Calculated properties

Crystal & Symmetry & System & Method & Result \\
\hline
La3Cu3As4 & I-43d & - & a learned potential, quasi-harmonic to first order, on a structure that the potential relaxed and DFT didn't & linear thermal expansion coefficient αc at room temperature calculated with a machine learning interatomic potential 12.9 ×10⁻⁶ K⁻¹ \\
HfTaPt4 & Amm2 & - & r²SCAN & bulk modulus B0 233 GPa \\
BeB2C2 & Pmmn & - & r²SCAN & theoretical density 2.33 g/cc; energy relative to competing phases 12 meV atom⁻¹; cohesive energy 6.43 eV per atom \\
cubic La3In5O12 (lanthanum indium oxide) & Ia-3d & - & HSE06 & calculated min. direct gap 3.71 eV; theoretical density 6.61 g/cc; energy relative to competing phases 27 meV atom⁻¹ \\
tetragonal NaAlSn2Sb4 (sodium aluminum tin antimonide) & I-4 & temperature: 300 & Boltzmann equation in PET-MAD, on a structure that the potential relaxed and DFT didn't & mean lattice thermal conductivity κL at room temperature (BTE, machine learning potential) 1.79 W/m·K; maximum directional lattice thermal conductivity κ_lat at room temperature (BTE with MLIP force constants) 1.82 W/m·K; κL along the lowest-κ direction at room temperature (MLIP, BTE) 1.74 W/m·K; max/min LTC anisotropy at room temperature (MLIP-BTE) 1.04; average lattice thermal conductivity without isotope scattering at room temperature from the Boltzmann transport equation with a machine-learned interatomic potential 1.80 W/m·K; average phonon linewidth-to-frequency ratio at room temperature from the Boltzmann transport equation with a machine-learned interatomic potential 2.04 % \\
tetragonal Al2 Si1 Te1 & I-42d & temperature: 300 & r²SCAN & c-axis lattice thermal conductivity at room temperature from the Boltzmann transport equation with r2SCAN 14.78 W/m·K; κL(isotopically pure)/κL(natural) − 1 (r2SCAN, 300 K) 5.1 % \\
W4FeB4 & C2/m & - & GGA-PBEsol & cell volume per atom 10.2 Å³ per atom \\
PbGa2O5 & P21/c & wavelength: 355, thickness: 2000, diameter: 80, bias: 5, gap: HSE06, bands: semilocal & AMSET (on r²SCAN's bands) & μn (photodiode) 209.7 cm²/Vs; hole drift mobility in the photodiode 2.3 cm²/Vs \\